Within PET-MAD (a learned potential), the silicon migration pathway O–Si(IV)–O at the interface between (001) silicon and SiO2 (model A, around site 18, 144° and 154° Si–O–Si angles) is found to have a formation energy with the atom's chemical potential taken in crystalline Si of 3.09 eV and a hop reaction energy (EFS − EIS) of 1.11 eV.
O2 on the clean (111) surface of rhodium was studied in BEEF-vdW (Quantum ESPRESSO), where its ΔE‡(O2 dissociation) equals 0.00 eV, its ΔE for dissociative adsorption of O2 equals -3.32 eV and its work function before O2 adsorption equals 5.26 eV.
a Σ5(310) grain boundary in Co, second form, with its tight atom taken out was studied in PET-MAD (a learned potential), where its GB segregation energy E_seg per defect equals -2.27 eV, its GB energy equals 1.44 J m-2 and its excess free volume equals 0.217 angstrom.
a (10-14) grain boundary in Ru, second form, with C in hole 2 was studied in r2SCAN (our DFT code, on a learned potential's structure), where its specific resistance equals 0.4739 fΩ m².
O2 on O-precovered Os(0001) (θO = 3/8 ML, O away from the pair) was studied in PET-MAD (a learned potential), where its ΔE‡(O2 dissociation) equals 0.00 eV and its ΔE for dissociative adsorption of O2 equals -5.88 eV.
Within r2SCAN (VASP, relaxed), an amorphous Ti0.50Si0.50 contact on Si (sample 23) with Sn at void site 1 of the film, next to 4 Ti and 5 Si atoms is found to have a dopant segregation energy referenced to the bulk of -0.309 eV, a shift in the Schottky barrier for electrons of -0.251 eV and a volume change on adding the dopant of 18.0 Å³.
Within r2SCAN (our DFT code, on a learned potential's structure, coarse mesh), a Σ5(310) grain boundary in Cu with S in hole 1 is found to have a GB segregation energy E_seg per defect of -0.721 eV.
Within r2SCAN (CP2K, relaxed), Pt hopping along O-Si⁴⁺-O at a Si(110)/SiO2 interface, model G (around 18: Si-O-Si 137° and 153°) at -0.1% strain is found to have a hop reaction energy (EFS − EIS) of 1.45 eV and an energy barrier for the hop of 2.76 eV.
Within PET-MAD (a learned potential), a 2-fold supercell of the Σ11(113) iridium grain boundary with hydrogen in interstices 1 and 2, fluorine replacing the host atom at the spacious site and silicon replacing that at the tight site is found to have a GB segregation energy E_seg per defect of -0.611 eV, a GB energy of -1.14 J m-2 and an excess free volume of 1.48 angstrom.
Within r2SCAN (CP2K, on a learned potential's structure), a Σ27(115) grain boundary in Rh with C in hole 1 and F in hole 2 and F for its roomy atom is found to have a specific resistance of 0.8631 fΩ m².
the CH2–Si(4+)–CH2 diffusion step of carbon at the (110)-oriented Si/SiO2 boundary (structure D, oxygen replaced by CH2 at both ends, 141° and 127° Si–O–Si angles around site 25) with +1.0% applied strain was studied in PET-MAD (a learned potential), where its hop reaction energy (EFS − EIS) equals 3.60 eV and its energy barrier for the hop equals 3.94 eV.
Within r2SCAN (VASP, relaxed), the S-for-Ge substitution at plane 3, site 7 (2 Ge + 2 Si coordination) in wide sample 1 of the a-Ti0.50(Si,Ge)0.50-on-Si0.5Ge0.5 contact is found to have a dopant segregation energy referenced to the bulk of -1.64 eV, a shift in the Schottky barrier for electrons of -0.377 eV and a volume change on adding the dopant of 2.33 Å³.